Simulation summary

We ran r2SCAN on hexagonal NbTiB4 (P6/mmm, no. 191) (fixed ZrTiB4 cell) and found that its mean nearest-neighbour distance is 2.013 Å and its average distance from the Nb site to its 12 nearest neighbors is 2.500 Å.